Within rev-vdW-DF2, the band of the Mo-Cl stretch of Cl bonded to Mo (mixed with the skeletal bend at Mo bonded to Cl and three O; one mode per cell) at the reacting site after the step O-SiMe3* + MoO2Cl2 → O-MoO2Cl* + SiMe3Cl (earlier: SiMe3(NMe2) binds at O-H and loses NMe2 as HNMe2) on OH-terminated α-cristobalite SiO2(101) with 4.9 single Si-OH groups per nm² (cell area 1.6 nm²) (remark: the product may have lower forms) is found to have a mean length of the stretching bonds of 2.275 Å. The band of the O-H stretch of OH bonded to two Al (the higher in wavenumber of 2 such; 3 modes per cell) at the reacting site before the step O-H* + SiPh(OMe)3 → O-SiPh(OMe)2* + MeOH on hydroxylated (0001) surface of α-Al2O3 at a bridging OH coverage of 15.3 nm⁻² (cell area 1.4 nm²) was studied in rev-vdW-DF2, where its mean length of the stretching bonds equals 0.968 Å. Within rev-vdW-DF2, the band of the antisymmetric C-H stretch of CH3 bonded to Ga (4 modes per cell) at the reacting site before the step O-GaMe2* + H2O → O-GaMe(OH)* + CH4 (earlier: GaMe3 binds at O-H and loses Me as CH4) on amorphous InGaZnO4 slab bearing 6.9 OH per square nanometer of surface (cell area 1.2 nm²) (remark: one small patch, and a learned potential made the glass) is found to have a mean length of the stretching bonds of 1.101 Å. The band of the Mo-O stretch of O bonded to C and three Mo (mixed with the skeletal bend at Mo bonded to 10 Mo and O; the lower in wavenumber of 2 such; one mode per cell) at the reacting site before the step OMe* + H* → MeOH (earlier: MeOH dissociates at a bond to H) on bare molybdenum (110) substrate (cell area 1.1 nm²) was studied in r²SCAN+rVV10, where its mean length of the stretching bonds equals 2.218 Å, its Cartesian force constant between the bond's two atoms (along the bond) equals 4.2 eV/Å² and its share of the named motion in the band equals 51 %.